crystal	space group	case	functional	valence band maximum below the vacuum level [eV]
GaAl2As3	Imm2	(010) surface, 12.1 Å film	DFT (PBE)	5.14